Relaxed structures from a DFT study of the aqueous oxidation of the Si-Si bond of Si(OH)F-Si on an edge of a ten-atom cage cut from silicon and capped with H, as on a (100) face (a cluster model of silicon) by H2SO5; 3 further explicit waters, its parts already together, multistep oxidation

They can include metastable forms and fragments. Learned potentials proposed many of the starting structures.

The reactants' complex (1 F, 23 H, 9 O, 1 S and 10 Si atoms, singlet), relaxed in B3LYP-D4 in a continuum of water:
44
pbc="F F F"
O 1.395 -1.281 -0.418
Si 1.654 0.338 -0.227
F 3.17 0.63 -0.785
Si 0.211 1.689 -1.501
Si -1.982 1.584 -0.668
Si -1.997 2.101 1.621
Si -1.221 4.299 1.898
Si 0.962 4.475 1.054
Si 0.989 3.89 -1.223
Si 2.342 3.045 2.305
Si 1.606 0.828 2.066
Si -0.616 0.606 2.79
O -1.277 -4.617 -2.037
O -0.966 -4.132 -3.35
S -0.576 -2.513 -3.312
O -0.576 -2.23 -4.727
O 0.741 -2.453 -2.681
O -1.615 -1.864 -2.531
O -2.093 -2.501 0.165
O 0.963 -5.17 -0.621
O 0.225 -3.159 0.917
H 1.154 -1.664 -1.307
H 0.266 1.28 -2.934
H -2.809 2.58 -1.403
H -2.574 0.24 -0.886
H -3.392 1.987 2.138
H -1.229 4.667 3.341
H -2.125 5.238 1.177
H 1.448 5.877 1.203
H 2.373 4.01 -1.759
H 0.118 4.831 -1.98
H 3.755 3.148 1.846
H 2.291 3.439 3.74
H 2.501 -0.119 2.792
H -0.689 0.89 4.25
H -1.077 -0.791 2.567
H -0.394 -4.879 -1.657
H -0.758 -2.93 0.642
H -2.35 -1.683 0.621
H -1.976 -2.25 -0.779
H 0.508 -3.977 0.396
H 1.027 -6.061 -0.239
H 0.766 -2.398 0.529
H 1.826 -4.998 -1.032

The products' complex (1 F, 23 H, 9 O, 1 S and 10 Si atoms, singlet), relaxed in B3LYP-D4 in a continuum of water:
44
pbc="F F F"
O 2.268 0.655 -1.17
Si 1.134 -0.491 -1.464
F 1.696 -1.37 -2.712
Si -0.978 0.303 -2.046
Si -2.049 -1.46 -3.169
Si -2.535 -3.239 -1.714
Si -3.964 -2.403 -0.05
Si -2.824 -0.797 1.229
Si -2.192 0.99 -0.158
Si -1.045 -1.897 2.296
Si 0.483 -2.723 0.717
Si -0.633 -4.212 -0.727
O 1.122 -1.486 -0.193
O 3.485 0.924 1.131
S 2.485 0.828 2.367
O 3.004 1.827 3.3
O 1.158 1.188 1.831
O 2.538 -0.526 2.876
O 1.735 3.231 -1.693
O 2.82 4.437 2.319
O 0.98 3.559 0.796
H 2.106 1.598 -1.447
H -0.781 1.455 -2.972
H -3.333 -0.964 -3.736
H -1.19 -1.912 -4.297
H -3.245 -4.29 -2.501
H -5.165 -1.797 -0.691
H -4.423 -3.508 0.838
H -3.745 -0.252 2.27
H -3.441 1.631 -0.658
H -1.427 2.014 0.598
H -0.411 -1.034 3.324
H -1.621 -3.09 2.982
H 1.622 -3.41 1.379
H -1.081 -5.389 0.068
H 0.298 -4.692 -1.787
H 1.032 3.371 -2.351
H 3.019 0.748 0.256
H 2.481 3.783 -1.984
H 0.963 2.61 1.163
H 3.639 4.694 1.865
H 3.019 3.574 2.753
H 1.728 4.028 1.336
H 1.266 3.494 -0.172

An intermediate (1 F, 23 H, 9 O, 1 S and 10 Si atoms, singlet), relaxed in B3LYP-D4 in a continuum of water:
44
pbc="F F F"
O 0.19 -2.022 2.125
Si -0.413 -0.613 1.337
F -0.76 0.071 2.902
Si -2.657 -0.527 0.626
Si -2.743 -0.19 -1.695
Si -1.457 1.682 -2.299
Si -2.451 3.546 -1.268
Si -2.401 3.284 1.067
Si -3.633 1.36 1.622
Si -0.149 3.149 1.73
Si 0.864 1.292 0.713
Si 0.786 1.641 -1.601
O 0.242 -1.239 -0.231
O -0.345 -2.564 -0.596
S 0.511 -3.201 -1.81
O 1.889 -3.359 -1.262
O -0.162 -4.465 -1.992
O 0.493 -2.283 -2.924
O 2.262 -3.172 1.376
O 4.058 -1.224 1.115
O 3.645 -1.503 -1.404
H 1.375 -2.699 1.718
H -3.455 -1.738 0.99
H -2.322 -1.393 -2.459
H -4.144 0.115 -2.111
H -1.514 1.868 -3.78
H -1.729 4.793 -1.652
H -3.862 3.689 -1.729
H -3.031 4.48 1.703
H -5.03 1.566 1.139
H -3.702 1.214 3.103
H 0.524 4.414 1.313
H -0.052 3.072 3.214
H 2.285 1.195 1.172
H 1.377 2.964 -1.96
H 1.57 0.612 -2.341
H 3.276 -0.69 -1.802
H 0.07 -2.024 3.088
H 2.114 -3.369 0.406
H 2.982 -2.474 1.392
H 3.76 -0.374 1.485
H 4.975 -1.345 1.417
H 2.914 -2.226 -1.419
H 3.854 -1.311 -0.418
